crystal, space group, case, functional, remark, result
Ge dangling-bond defect of the Ge_2O≡Ge type near the interface of Al2O3 on Ge(001), -, "in the germanium, 0.8 Å away from interface 1 with Al2O3, top (001) face", HSE06, one site in one model, "net spin polarization N↑ − N↓ in charge state 0 1 μ_B; d_min of the Ge atom (bond to O, q = 0) 1.893 Å; q_IAO(Ge), charge state 0 0.40 e; Hirshfeld spin on the main spin-bearing atom, Ge, q = 0 0.49 μ_B"
antipolar orthorhombic (Pbca) ZrO2 with Ga on 12.5% of the cation sites and F on 6.25% of the anion sites, -, "stress-free, one quasi-random Zr28Ga4O60F4 cell", r2SCAN, not checked against measurements, shortest lattice parameter of the pseudocubic cell 5.033 Å; intermediate-length cell edge in the pseudocubic setting 5.090 Å; pseudocubic long-axis length 5.254 Å
"amorphous Si3N4, surface groups: 4.3 NH2/nm² + 4.3 NH/nm²", -, "reaction [C5H9O2]* + MoCl5 → Cl* + [C5H9O2]MoCl4 at a full inhibitor layer of pivalic acid (bound by tBuCOOH + NH2* → C5H9O2* + NH3; 3.4 per nm²), lateral cell area 1.16 nm², under 10 Pa of gas", transition-state theory on optB88-vdW//r²SCAN+rVV10, "not checked against measurements; from a constrained structure, not a true saddle; its edge-sharing tetrahedra may be unusually reactive; one patch of a glass that a learned potential made; the slab has a lower form; with estimated vibrations", activation energy for reaction out of the adsorbed state from the Arrhenius equation at 400 °C 5.65 eV; decadic logarithm of the rate coefficient in s⁻¹ for reaction out of the adsorbed state at 400 °C -31.6; log10 of the reaction probability at 400 °C -44.1
GaN(0001) under +1.5% lateral strain with an adlayer of hydrogen outside the reaction site, -, "reaction NH3(g) + CH3* → NH2* + CH4(g) (exchange with a surface group; the molecule's H atom bonds to the surface group's C atom, and the rest of the molecule stays on the surface) at a surface Ga atom, θ_H = 0.75 ML, neighbouring Ga site occupied by H, cell area 1.08 nm²", transition-state theory on r²SCAN+rVV10, not checked against measurements, "log10 of the reaction rate per free site in s⁻¹ from the gas at 1 Torr and 700 °C 4.3; log10 of the reaction rate per free site in s⁻¹ from the gas at 1 Torr and 900 °C 3.9; log10 of the reaction rate per free site in s⁻¹ from the gas at 1 Torr and 1100 °C 3.7; log k (base 10, s⁻¹) referenced to the adsorbed state, T = 700 °C 6.0; log k (base 10, s⁻¹) referenced to the adsorbed state, T = 900 °C 7.2; log k (base 10, s⁻¹) referenced to the adsorbed state, T = 1100 °C 8.1"
GaAs(110) clean surface, -, "reaction SiMe3(NMe2) → SiMe3* + NMe2* (dissociative adsorption), cell cross-section 1.35 nm² parallel to the surface", ωB97M-V//r²SCAN+rVV10, r2SCAN+rVV10 missed its lab check on barriers, "activation energy from the adsorbed state 1.46 eV; transition-state energy relative to the separated reactants 0.27 eV; reverse activation energy 0.91 eV; ΔE‡_overall, largest rise from any state to a subsequent one 1.46 eV"
gaseous PN, -, name: phosphorus mononitride, binary-encounter-Bethe (BEB) theory on Hartree-Fock orbitals with an ωB97M-V threshold, not checked against measurements, electron-impact TICS at 100 eV 4.65 Å²; electron-impact TICS at 200 eV 3.63 Å²; electron-impact TICS at 500 eV 2.10 Å²; electron-impact TICS at 1000 eV 1.26 Å²
amorphous gallium zinc oxide with an atomic Ga:Zn ratio of 1:1, -, "O atom (neighbours Ga at 1.85 Å (which has 4 O), Ga at 1.86 Å (5 O), Ga at 1.96 Å (4 O); 2.92 Å from the defect) at an O vacancy (charge +1; the missing O was bonded to 2 Ga and 1 Zn; nearest metals Ga at 1.8 Å, Ga at 1.9 Å, Zn at 2.6 Å, Ga at 3.5 Å and Ga at 3.8 Å)", r2SCAN, not checked against measurements; a learned potential made the glass; this form is never the stable one in HSE06, ¹⁷O a_iso -32.3 MHz; principal ¹⁷O HFCC (smallest in magnitude) -22.1 MHz; principal ¹⁷O HFCC (middle in magnitude) -22.1 MHz; ¹⁷O hyperfine coupling Azz (largest-magnitude principal value) -52.7 MHz
surface reaction CH3C(CH2)CH3_ads → CH3C(CH)CH3_ads + H_ads on single-crystal Ru(10-15), -, -, rev-vdW-DF2, -, "dTS(C-H), breaking bond 1.63 Å; absolute value of the transition-state imaginary frequency, frozen slab 827 cm^-1; net charge on the adsorbate at the saddle point (Bader partitioning) -0.34 e; zero-point energy correction to the forward activation energy -0.14 eV"
carbon at the coincidence-lattice interface between Cu(111) and the N-terminated (000-1) face of wurtzite-structure AlN, -, "Γ = 1/0.72 atoms/nm², 13:9 interface supercell, twisted by 13.9°, AlN lattice strained -2.2% and -2.2%", RPBE, "the same calculation in r2SCAN missed its lab check; an idealized interface, with no sites tried inside the AlN; the conductor would break within itself first; the fracture surfaces are metastable", "Rice-Wang embrittlement energy per solute atom, signed negative for embrittlers and positive for cohesion enhancers, solute ending up on the Cu fracture surface -0.57 eV"
SiH3I* → SiH3* + I* on the Si-terminated CoSi2(111) surface, -, -, rev-vdW-DF2, this method missed its lab check, "Ea from the adsorbed reactant 0.51 eV; Ea,app (from the gas-phase reactant) 0.12 eV"
amorphous In-Ga-Zn oxide (In:Ga:Zn = 2:2:1), -, "O atom (bonded to 1 In and 2 Ga; 2.04 Å from the defect) at interstitial H (charge -1; as a hydroxyl; nearest metals Ga at 2.5 Å, In at 2.7 Å, Ga at 3.2 Å, In at 3.2 Å and Ga at 3.5 Å)", r2SCAN, "such values missed their lab check; a learned potential made the glass; it may ionize in a larger cell; metals trap two of the electrons, and in HSE06 such forms are almost never as stable as charge +1; includes a lasting rearrangement of the glass", electric quadrupole coupling constant C_Q of the O-17 nucleus 3.51 MHz; electric field gradient asymmetry parameter 0.49
"F-substituted AlN(0001) (1.0 NH2 replaced per nm², top Al initially 75% NH2-capped and 25% NH3-capped)", -, simulation cell with a 1.00 nm² cross-section parallel to the surface, HSE06//r²SCAN+rVV10, the polar slab has an unscreened field, "valence band edge of the top half of the slab, referenced to the vacuum level -6.06 eV; E_CBM − E_vac for the slab's top half -0.93 eV"
clean TiN(100) surface, -, "reaction MoO2Cl2 → MoO2Cl* + Cl* at a full inhibitor layer of pivalic acid (bound by tBuCOOH → C5H9O2* + ½ H2; 3.9 per nm²), cell footprint 1.78 nm²", optB88-vdW//r²SCAN+rVV10, not checked against measurements; its electronic state is in doubt; the reference layer relaxed to a lower form, "transition-state energy relative to the separated reactants 1.32 eV; change in transition-state energy on inhibition, inhibited minus uninhibited, most favourable site on each surface 4.80 eV"
Lu2NiSn6, Cmmm, "DFT-r2SCAN optimised structure, a0 < c0 < b0", HSE06 + Boltzmann transport with a constant mean free path, the same calculation in r2SCAN missed its lab check; so anisotropic that a polycrystal's value can lie far from the mean, Hall carrier density at 295 K from the absolute value of the average Hall coefficient 1.77 ×10²² cm⁻³; Hall-effect mobility at 295 K per nm of carrier mean free path 1.89 cm²/Vs
monoclinic hafnium dioxide, P21/c, "Ba on the Hf site (Ba_Hf), overall spin moment 1 μB when the defect charge is +1, 0 μB when it is 0", HSE06, -, "offset ΔQ of the potential energy curve minima for charge states +1 and 0 2.99 amu^½ Å; max. atomic displacement, +1/0 0.31 Å"
InGaZnO4 (IGZO), P2/m, "F on the O site neighboring interstitial F (F_O–F_i), Ga and Zn ordered in rows, charge +2, spin 1, on the O site with 2 Ga and 2 Zn at a mean 1.99 Å, about C1 symmetry, nucleus: O with 1 Ga at 1.82 Å and 2 Zn at 2.10 to 2.13 Å, 5.79 Å from the atom with the most spin", r²SCAN on HSE06 geometries, the defect's images may have set the spin's place; in a test radical the isotropic part was over 25% off the all-electron value, ¹⁷O A_iso -35.4 MHz; ¹⁷O dipolar hyperfine coupling T (A∥ = a_iso + 2T) -35.7 MHz
gas-phase reaction TaCl4(SH) → TaCl4 + SH, -, -, a collision-limit estimate on ωB97M(2)//PBE0-D3(BJ), not checked against measurements, "upper-bound log10 k(p→∞) at 200 °C, with k in s⁻¹ -13.0; upper-bound log10 k(p→∞) at 300 °C, with k in s⁻¹ -7.7; upper-bound log10 k(p→∞) at 400 °C, with k in s⁻¹ -3.9"
diamond cubic Si, Fd-3m, "Cu on Si's site, charge -1", HSE06, "rough, as its electronic state depends on the k-points", distance between Cu and its 4 nearest Si neighbours 2.30 Å
pair of neutral Mg and Bi atoms in vacuum, -, "lowest-energy state found, with respect to the isolated atoms", scalar-relativistic CCSD(T), "not checked against measurements; lacks spin-orbit coupling, which matters here", interaction energy at a separation of 1 Å 132.3 eV; interaction energy at a separation of 1.1 Å 86.20 eV; interaction energy at a separation of 1.2 Å 57.56 eV; interaction energy at a separation of 1.3 Å 39.35 eV; interaction energy at a separation of 1.4 Å 27.40 eV; interaction energy at a separation of 1.5 Å 19.22 eV
cyclo[C(CH2CH3)(SiH3)CHCHCHCH] on Ni-terminated δ-Ni2Si(100) (axes b < a < c), -, -, detailed balance with unit sticking on optB88-vdW//rev-vdW-DF2, the same calculation in rev-vdW-DF2 missed its lab check on binding energies, common logarithm of the desorption rate coefficient k_des in s⁻¹ at 200 °C -10.6; common logarithm of the desorption rate coefficient k_des in s⁻¹ at 300 °C -5.3; common logarithm of the desorption rate coefficient k_des in s⁻¹ at 400 °C -1.6
Ta(CH3)2 adsorbed on (10-11)-oriented ε-TaN terminated by nitrogen atoms, -, -, r²SCAN+rVV10//rev-vdW-DF2, the same calculation in rev-vdW-DF2 missed its lab check, "energy of formation from Ta(s), CH4(g) and H2(g) 0.33 eV"
"o-ZrO2 (Pca2₁, polar)", -, (001) thin film under +3% biaxial strain, r²SCAN+rVV10, -, volume per cation site 35.39 Å^3; mean polar shift of the anions from ideal fluorite positions 0.243 Å; average biaxial film stress σf (compressive negative) 11.0 GPa
MoN (molybdenum mononitride), Pnma, "W on the Mo site (W_Mo), element-rich limits at μi = μi(pure element) or where a vacancy formation energy reaches zero, other compounds neglected", RPBE on r²SCAN geometries, "not checked against measurements; the perfect host can distort, which makes this less sure", heat of solution of bulk tungsten at the Mo-rich limit 0.37 eV; heat of solution of bulk tungsten at the N-rich limit -0.07 eV
organosilicate glass (SiCOH) with two methyl groups to three Si (modelled as Si27C18O45H54), -, "one H2O molecule, at one cell's lowest site, centred 1.96 Å from the nearest atom of the undisturbed glass, closest contact H to O 2.15 Å, at rest", r²SCAN+rVV10, the glass is a bond-switching model, q_Bader(molecule) -0.01 e; maximum bond length in the molecule 0.971 Å; max. atomic displ. (host atoms) 0.43 Å; glass-network distortion energy ΔE_dist 0.06 eV